When La4PNSe2 [P2/m, No. 10] is calculated with r2SCAN+rVV10, the DOS(EF) is 0.37 per eV per atom.

When Ba3SmIr2O9 [P63/mmc, No. 194] is calculated with r2SCAN, the DOS(EF) is 0.28 per eV per atom.

When Zr2NiGeSi [C2/m, No. 12] is calculated with r2SCAN, the DOS(EF) is 0.64 per eV per atom.

When YbFe6Ga6 [Immm, No. 71] is calculated with r2SCAN, the DOS(EF) is 0.50 per eV per atom.

We ran r2SCAN on Ca2Rh5GaSi2 [P4/mbm] and found that its DOS(EF) is 0.26 per eV per atom.

We ran r2SCAN on Ta5NbC4 [C2/m] and found that its DOS(EF) is 0.23 per eV per atom.

When MnAu2Zn6 [C2/m, No. 12] is calculated with r2SCAN, the DOS(EF) is 0.30 per eV per atom.

We ran r2SCAN on CuAgZn2 [P4/mmm, No. 123] and found that its DOS(EF) is 0.24 per eV per atom.

When Y2CoSe [Cmcm, No. 63] is calculated with r2SCAN, the DOS(EF) is 0.39 per eV per atom.

We ran r2SCAN on Ba2Ir3PdSn4 [P-4m2, No. 115] and found that its DOS(EF) is 0.67 per eV per atom.

We ran r2SCAN on MgFeIr4Ga2 [P4/mmm, No. 123] and found that its DOS(EF) is 0.16 per eV per atom.

We ran r2SCAN on Ca2RhCu [P21/m, No. 11] and found that its DOS(EF) is 0.39 per eV per atom.

When LiPd6Pt [Fm-3m, No. 225] is calculated with r2SCAN, the DOS(EF) is 1.33 per eV per atom.

When Sc5Rh6Cu [Immm] is calculated with r2SCAN, the DOS(EF) is 0.30 per eV per atom.

We ran r2SCAN on Sc2MgFe [P4/mmm, No. 123] and found that its DOS(EF) is 0.77 per eV per atom.

When Ta2Nb10RhAu3 [Pmmm, No. 47] is calculated with r2SCAN, the DOS(EF) is 1.33 per eV per atom.

When W2AlB [P63/mmc, No. 194] is calculated with r2SCAN, the DOS(EF) is 0.52 per eV per atom.

When Nb3V8Al [P3m1] is calculated with r2SCAN, the DOS(EF) is 1.11 per eV per atom.

We ran r2SCAN on YPd8Ga4 [I4/mmm, No. 139] and found that its DOS(EF) is 0.42 per eV per atom.

We ran r2SCAN on Co2P [Pm, No. 6] and found that its DOS(EF) is 0.16 per eV per atom.

We ran r2SCAN on La2Pd2Si [C2/c, No. 15] and found that its DOS(EF) is 0.31 per eV per atom.

When ScTi2Ni4Ge4 [Immm, No. 71] is calculated with r2SCAN, the DOS(EF) is 0.65 per eV per atom.

When Ti2TaAu [P4/mmm, No. 123] is calculated with r2SCAN, the DOS(EF) is 0.93 per eV per atom.

When Y2ScPd9 [P4/mmm, No. 123] is calculated with r2SCAN, the DOS(EF) is 0.42 per eV per atom.

When Cr2Pd3Pt3 [Pmmm, No. 47] is calculated with r2SCAN, the DOS(EF) is 1.27 per eV per atom.

When BaNi2In5 [Immm, No. 71] is calculated with r2SCAN, the DOS(EF) is 0.31 per eV per atom.

When LaCoIn4 [Pmma, No. 51] is calculated with r2SCAN, the DOS(EF) is 0.29 per eV per atom.

We ran r2SCAN+rVV10 on Ca2Au2Bi [P4/mbm, No. 127] and found that its DOS(EF) is 0.31 per eV per atom.

We ran r2SCAN on LaPd3As2 [C2/m, No. 12] and found that its DOS(EF) is 0.41 per eV per atom.

When WRe3Be8 [P3m1, No. 156] is calculated with r2SCAN, the DOS(EF) is 0.24 per eV per atom.

We ran r2SCAN+rVV10 on HgPo [Fm-3m, No. 225] and found that its DOS(EF) is 0.60 per eV per atom.

We ran r2SCAN on Nb5Mo4Pd [P4/mmm, No. 123] and found that its DOS(EF) is 0.86 per eV per atom.